{"formula": "CsCaBr3", "sg": "Cmcm", "xc": "HSE06", "volume [Å³/atom]": 37.1}
{"formula": "dilithium peroxide", "sg": "P-6m2", "case": "(11-20) facet, 9.3 Å film", "xc": "HSE06", "ionization energy [eV]": 4.87}
{"formula": "YAgAl", "sg": "P-62m", "xc": "PBEsol", "formation energy [eV/atom]": -0.46}
{"formula": "Hf5ZrN5", "sg": "C2/m", "case": "neutral vacant nitrogen site (site 1 of 3), 33-atom cell, from the pure elements", "xc": "PBEsol", "formation energy [eV]": 3.58}
{"formula": "GaAlAs2", "sg": "P3m1", "case": "substitutional lead impurity at the gallium site (site 1 of 3), 1 in 12", "xc": "LDA", "remark": "doubtful", "net spin moment of the cell [μB]": 0.348, "largest spin moment on one atom [μB]": 0.055}
{"formula": "MgIr4NiGa2", "sg": "P4/mmm", "xc": "r2SCAN", "density of states within about 0.4 eV of the Fermi level [states/eV per atom]": 0.384, "spin polarisation near the Fermi level [%]": -26.31, "largest spin moment on one atom [μB]": 1.137}
{"formula": "HfTaB4", "sg": "P6/mmm", "xc": "SevenNet-l3i5 (machine-learned potential)", "volume [Å³/atom]": 9.6}
{"formula": "ScMnF5", "sg": "C2/c", "xc": "LDA", "largest spin moment on one atom [μB]": 4.860}
{"formula": "Nb2Pt2S7Br", "sg": "Cm", "case": "far pair", "xc": "HISS", "remark": "doubtful: the average over energy may be far from the value at the Fermi level itself, and can even change the other way", "density of states within about 0.4 eV of the Fermi level [states/eV per atom]": 0.235}
{"formula": "NaTaN2", "sg": "I-42d", "case": "(110) facet, 7.5 Å film", "xc": "HISS", "ionization energy [eV]": 4.72}
{"formula": "Ti4Ni3PtGe4", "sg": "P-43m", "xc": "r2SCAN", "bulk modulus [GPa]": 161}
{"formula": "PdPtGe", "sg": "I-4m2", "xc": "LDA", "density of states within about 0.2 eV of the Fermi level [states/eV per atom]": 0.285, "mean Fermi velocity [10⁵ m/s]": 9.506}